Calculated properties

Within MACE-MPA-0 (machine-learned potential), rhombohedral ordered Al₀.₅InGa₀.₅S₃ (space group R3) is found to have a Voigt–Reuss–Hill shear modulus of 16.91 GPa, an isotropic Young's modulus in the Voigt–Reuss–Hill (VRH) scheme of 47.01 GPa, an elastic stiffness coefficient c11 of 118.7 GPa, an elastic stiffness coefficient c12 of 71.29 GPa, an elastic stiffness coefficient c13 of 39.34 GPa and an elastic stiffness coefficient c33 of 111.5 GPa.

Within PET-OMAD-S (machine-learned potential), trigonal Hg1 Pd5 (space group P3m1) is found to have a Voigt–Reuss–Hill shear modulus of 33.34 GPa, an isotropic Young's modulus in the Voigt–Reuss–Hill (VRH) scheme of 93.98 GPa, an elastic stiffness coefficient c11 of 205.7 GPa, an elastic stiffness coefficient c12 of 159.5 GPa, an elastic stiffness coefficient c13 of 140.4 GPa and an elastic stiffness coefficient c33 of 273.9 GPa.

cubic Li₃Sb (trilithium antimonide) (space group Fm-3m) (cell parameters taken from Li₃Bi) was studied in DFT-PBEsol, where its Voigt–Reuss–Hill shear modulus equals 22.68 GPa, its isotropic Young's modulus in the Voigt–Reuss–Hill (VRH) scheme equals 52.61 GPa, its elastic stiffness coefficient c11 equals 37.43 GPa, its elastic stiffness coefficient c12 equals 19.95 GPa and its elastic stiffness coefficient c44 equals 42.01 GPa.

Within EAM (force field), tetragonal Al1 Cu1 Pt6 (space group P4/mmm) is found to have a Voigt–Reuss–Hill shear modulus of 67.77 GPa, an isotropic Young's modulus in the Voigt–Reuss–Hill (VRH) scheme of 186.6 GPa, an elastic stiffness coefficient c11 of 322.0 GPa, an elastic stiffness coefficient c12 of 223.1 GPa, an elastic stiffness coefficient c13 of 221.1 GPa and an elastic stiffness coefficient c33 of 302.9 GPa.

Within rev-vdW-DF2, tetragonal Ca1 Hf1 Li2 Sn4 (space group P4/mmm) is found to have a Voigt–Reuss–Hill shear modulus of 22.20 GPa, an isotropic Young's modulus in the Voigt–Reuss–Hill (VRH) scheme of 57.58 GPa, an elastic stiffness coefficient c11 of 70.52 GPa, an elastic stiffness coefficient c12 of 34.87 GPa, an elastic stiffness coefficient c13 of 31.38 GPa and an elastic stiffness coefficient c33 of 90.82 GPa.

Within GFN1-xTB (tight binding), trigonal ordered Ge₀.₂₅Si₀.₇₅C (space group P3m1) (cell parameters taken from SnSi₃C₄) is found to have a Voigt–Reuss–Hill shear modulus of 126.0 GPa, an isotropic Young's modulus in the Voigt–Reuss–Hill (VRH) scheme of 306.3 GPa, an elastic stiffness coefficient c11 of 367.4 GPa, an elastic stiffness coefficient c12 of 107.8 GPa and an elastic stiffness coefficient c13 of 66.87 GPa.

Within MACE-MPA-0 (machine-learned potential), rhombohedral ordered Hg₀.₅Zn₀.₅Se₀.₅Te₀.₅ (space group R3m) is found to have a Voigt–Reuss–Hill shear modulus of 16.49 GPa, an isotropic Young's modulus in the Voigt–Reuss–Hill (VRH) scheme of 43.64 GPa, an elastic stiffness coefficient c11 of 67.80 GPa, an elastic stiffness coefficient c12 of 29.71 GPa, an elastic stiffness coefficient c13 of 25.45 GPa and an elastic stiffness coefficient c33 of 73.62 GPa.

Within MACE-MPA-0 (machine-learned potential), monoclinic C6 Hf2 Ta3 W1 (space group Cm) is found to have a Voigt–Reuss–Hill shear modulus of 221.9 GPa and an isotropic Young's modulus in the Voigt–Reuss–Hill (VRH) scheme of 548.8 GPa.